DFT results

According to DFT (r2SCAN), Mn2Au3Ni3 [P-4m2] has a magnetization M of 1.24 μ_B/atom.